Calculated properties

* Y2Ni6B(111) slab (space group Fm-3m), d_slab = 4.5 Å: HSE06 (remark: doubtful: it includes the strain energy of another functional's geometry) surface energy 1.4 J/m2
* NbW2 (space group Cmmm), (100) surface, 6.4 Å film: PBEsol work function 4.2 eV
* V2Mo7 (space group P-3m1): PBEsol density of states within about 0.4 eV of the Fermi level 0.579 states/eV per atom
* TlGe3SbTe5 (space group Cm), Se on the Te site (site 3 of 5), 1 of 15 replaced: r²SCAN lattice constant a 7.390 Å, lattice constant b 4.266 Å, lattice constant c 19.17 Å, mean distance from the doped site to its 6 nearest neighbours 2.999 Å, change in volume per atom -0.908 %
* LaIr2Ga2 (space group I4/mmm), neutral antisite La on the Ga sublattice, 25-atom host supercell: HSE06 density of states within about 0.4 eV of the Fermi level 0.327 states/eV per atom
* inverse Heusler Mn2CoSb(110) slab, d_slab = 6.3 Å: HSE06 net moment 2.5 μB/atom
* La5In2As (space group I4/mcm), Ge on the As site, 1 of 4 replaced: MACE-MPA-0 (machine-learned potential) substitution energy 0.9 eV
* La2Au4AgGe3 (space group P-4m2), neutral Ge monovacancy (5-fold site), 30-atom host supercell, chemical potentials taken from the elemental phases: PET-OMat-S (machine-learned potential) defect formation energy 0.6 eV